| Crystal | Space group | System | Functional | Remark | Surface energy [J/m^2] |
|---|---|---|---|---|---|
| (010) monoclinic YInSe3 surface | P21/m, #11 | thickness t = 6.2 Å | PBEsol | - | 0.6 |
| HfTi3C2N2 | P4mm | (110) surface, 10.9 Å film | PBEsol | - | 1.5 |
| (10-10) trigonal TiNbNi2Zn2 surface | P-3m1, #164 | thickness t = 14.7 Å | HSE12 | doubtful: it includes the strain energy of another functional's geometry | 2.4 |
| NbCu2 | I4/mmm | (100) surface, 6.8 Å film | r2SCAN+SOC | - | 2.3 |
| Hf6NO | R-3 | (11-20) surface, 11.0 Å film | PBEsol | - | 2.6 |
| (001) tetragonal Hf4NbN5 surface | I4/m, #87 | thickness t = 4.5 Å | PBEsol | - | 1.6 |
| Hf2N | Pnnm | (001) surface, 6.4 Å film | BEEF-vdW | doubtful: it includes the strain energy of another functional's geometry | 2.4 |
| La2SbTe3 | P4/nmm | (100) surface, 4.4 Å film | HSE06 | doubtful: it includes the strain energy of another functional's geometry | 0.5 |
| (11-20) rhombohedral Y2PtTe surface | R-3m, #166 | thickness t = 4.1 Å | PET-MAD-S 1.6 (machine-learned potential) | - | 0.9 |
| (110) tetragonal Y3Te2Se surface | I4/mmm, #139 | thickness t = 8.9 Å | PET-MAD-S 1.6 (machine-learned potential) | - | 0.4 |
| V2IrC | R3m | (11-20) surface, 8.5 Å film | SevenNet-0 (machine-learned potential) | - | 2.8 |
| LaZnAl | Imm2 | (100) surface, 9.2 Å film | PBEsol | - | 1.2 |
| Fe7Co2 | P-3m1 | (0001) surface, 21.8 Å film | r2SCAN | - | 3.1 |
| (001) tetragonal Li2O surface | P42/mnm, #136 | thickness t = 18.4 Å | PBEsol | - | 1.2 |
| (100) tetragonal CaPdAgSi2 surface | I-4m2, #119 | thickness t = 8.4 Å | PBEsol | - | 1.2 |
| (100) tetragonal MgAgCu2 surface | I-4m2, #119 | thickness t = 9.6 Å | EAM (force field) | - | 1.0 |
| (100) tetragonal Rb2HgGeSe4 surface | I-4, #82 | thickness t = 3.9 Å | PBEsol | - | 0.2 |
| (010) orthorhombic MnAl2 surface | Fddd, #70 | thickness t = 5.9 Å | HSE06 | doubtful: it includes the strain energy of another functional's geometry | 1.3 |
| (111) cubic Rb2ZrBr6 surface | Fm-3m, #225 | thickness t = 6.1 Å | HSE06 | - | 0.0 |
| (11-20) rhombohedral CsEuS2 surface | R-3m, #166 | thickness t = 4.1 Å | r2SCAN | - | 0.4 |
| V3CrAl2C2 | P3m1 | (11-20) surface, 4.3 Å film | PBEsol | - | 3.0 |
| (100) monoclinic SrTeF6 surface | C2/m, #12 | thickness t = 8.9 Å | PBEsol | - | 0.2 |
| Mg2Y3Au2AgIn | Amm2 | (110) surface, 3.8 Å film | optPBE-vdW | doubtful: it includes the strain energy of another functional's geometry | 1.2 |
| (110) tetragonal ZrTi2V2N5 surface | I4/mmm, #139 | thickness t = 6.4 Å | r2SCAN+rVV10 | - | 1.4 |
| ScAl2 | P63/mmc | (10-10) surface, 4.6 Å film | r2SCAN+rVV10 | - | 1.5 |
| (110) tetragonal ordered PbS0.25Se0.5Te0.25 surface | P4/mmm, #123 | thickness t = 9.2 Å | SevenNet-0 (machine-learned potential) | - | 0.2 |
| (11-20) trigonal CaRu2O6 surface | P-31m, #162 | thickness t = 10.4 Å | r2SCAN | - | 0.9 |
| (110) tetragonal Ti2Ni2AlBi surface | I-42d, #122 | thickness t = 4.1 Å | HSE06 | doubtful: it includes the strain energy of another functional's geometry | 1.7 |
| (11-20) trigonal MgIr2Sn2 surface | P-3m1, #164 | thickness t = 8.9 Å | PET-OMat-S (machine-learned potential) | - | 1.0 |
| Nb8Ir | I4/mmm | (110) surface, 6.8 Å film | PET-OMAD-S (machine-learned potential) | - | 2.5 |
| (0001) trigonal Pt8Ag surface | P-31m, #162 | thickness t = 13.6 Å | EAM (force field) | - | 2.3 |
| (010) monoclinic ordered In0.8Al0.2N surface | Cm, #8 | thickness t = 3.4 Å | PET-MAD-S 1.6 (machine-learned potential) | - | 1.3 |